Calculated properties

Crystal & Symmetry & Case & Method & Net spin on all the Ag atoms [electrons] & Net spin on all the Ga atoms [electrons] & Net spin on all the In atoms [electrons] & Net spin on all the O atoms [electrons] & Net spin on all the Zn atoms [electrons] \\
\hline
monoclinic GaInO$_{4}$Zn & No. 10 & silver-on-gallium substitution, ordered Ga/Zn rows, net charge -1, S = 1/2 spin state, roughly Cs-symmetric & PBEsol on HSE06 geometries & 0.41 & 0.00 & 0.00 & 0.57 & 0.01 \\